{"compound": "monoclinic HfO2", "space_group": "P21/c", "system": "As on O's site, on the O site with 4 Hf neighbours at a mean 2.20 Å, net spin 0 μB at charge +3 and 1 μB at charge +2, in a metastable form at charge +2", "method": "DFT-r2SCAN", "remark": "it has rearranged away from the named sites; one charge is never the lowest (negative U); such energies were too low in their lab check", "vertical photoionization energy for electron emission from charge state +2 [eV]": 3.49}